First-principles data

| Formula | Space group | Method | ΔE$_f$ [eV/atom] | experiment |
|---|---|---|---|---|
| Cu$_2$SiTe$_3$ | Cc, no. 9 | r²SCANh | -0.2 | - |
| MgGeO$_3$ (magnesium metagermanate) | R3c, no. 161 | DFT (r2SCAN) | -2.3 | MgGeO3 (phase not stated): formation enthalpy -1208.3 kJ/mol (298 K) |